Computed values

With RPBE at r²SCAN's lattice, we obtain for Hf on Y's site next to interstitial O in cubic Y2O3 (space group Ia-3) (charge -1, C1 symmetry) an oxygen–hafnium bond distance in the defect center of 2.072 Å.